HCdOF in Pnma | SevenNet-l3i5 (machine-learned potential) | lowest zone-center optical phonon frequency (negative if imaginary): 45.06 cm-1
SnCs$_2$Cl$_2$I$_2$ in I4/mmm, +1.6% biaxial strain in the (100) plane, other dimensions held | HSE06 hybrid DFT | calculated VBM–CBM gap: 2.21 eV [experiment: unstrained SnCs2Cl2I2 (I4/mmm): optical gap 2.62 eV (powder, diffuse reflectance)]
Bi$_2$Na$_3$Rb$_2$Cs in R-3m | HSE06 hybrid DFT | ρ: 3.592 g/cc | average nearest-neighbor distance ⟨d$_{NN}$⟩: 3.405 angstrom | cell parameter a: 6.879 angstrom | unit cell dimension c: 26.76 angstrom | mean bond length between the Bi site and its 3 nearest neighbours: 3.091 angstrom
Al$_3$InAsP$_3$ in Amm2 | PBEsol+SOC | calculated VBM–CBM gap: 0.81 eV
Al$_3$Au$_2$PtTi$_2$Hf in Amm2 | r²SCAN+SOC | formation energy per atom: -0.78 eV per atom
Ga$_2$Al$_2$Cr in Fmmm | r2SCAN meta-GGA | highest Γ-point phonon frequency of the simulation cell: 429.8 cm-1
Pt$_3$Re in I4/mmm | r2SCAN meta-GGA | phonon resistivity ρ$_{ph}$ perpendicular to c at T = 300 K: 8.724 μΩ·cm | phonon-limited resistivity along the c axis at 300 K: 22.33 μΩ·cm | λ: 0.334 | electron mean free path (EMFP) at 300 K: 7.660 nm
In3BN3P in P3m1, -2% biaxial strain in the (11-20) plane | MACE-MPA-0 (machine-learned potential) (remark: without LO-TO splitting) | highest phonon wavenumber at q = 0 (without LO–TO splitting): 754 cm-1
Al$_4$NPAs$_2$ in Pm | DFT (PBEsol) | Voigt–Reuss–Hill shear modulus: 45.11 GPa | Hill-averaged Young's modulus: 116.0 GPa | Poisson's ratio (Hill): 0.286 | empirically estimated Vickers hardness: 6.811 GPa | speed of sound (longitudinal, polycrystalline): 6.647 km s⁻¹ | S-wave velocity of the polycrystalline material: 3.640 km s⁻¹
BeS in P42/mnm | PET-OMat-S (machine-learned potential) | mean κ$_{lat}$ (T = 300 K): 67.84 W/(m·K) | 300 K lattice thermal conductivity (LTC) transverse to the c axis: 53.66 W/(m·K) | lattice thermal conductivity κ$_L$ along c at 300 K: 96.22 W/(m·K) | directionally averaged lattice thermal conductivity at 300 K without isotope scattering: 71.19 W/(m·K)
GeSi3 in R-3, +0.5% biaxial strain in the (0001) plane | MS-B86bl | density of states within about 0.2 eV of the Fermi energy: 0.074 states/eV per atom | E(ε) − E(0): 0.531 meV per atom | mean in-plane stress (negative in compression): 0.956 GPa
NbZrCO in P4/mmm | r2SCAN meta-GGA | formation energy per atom: -1.57 eV per atom
AlIn$_3$Sb$_2$Te$_6$ in C2/m | DFT (PBEsol) | Sb–neighbour distance averaged over the 6 closest atoms: 3.076 angstrom | Al–neighbour distance averaged over the 6 closest atoms: 2.883 angstrom
NaCaLaBr6 in P3, -2.25% biaxial strain in the (11-20) plane, other dimensions held | r2SCAN meta-GGA | lowest zone-center optical phonon frequency (negative if imaginary): 47.85 cm-1 | mean high-frequency relative permittivity: 3.923 | direction-averaged n(0): 1.981
HfCdCu$_2$Se$_2$Te$_2$ in Fmm2 | MACE-MPA-0 (machine-learned potential) | lowest zone-center optical phonon frequency (negative if imaginary): 38.69 cm-1
2H-NbSe$_2$ | HSE06+D3(BJ) | lowest zone-center optical phonon frequency (negative if imaginary): 23.34 cm-1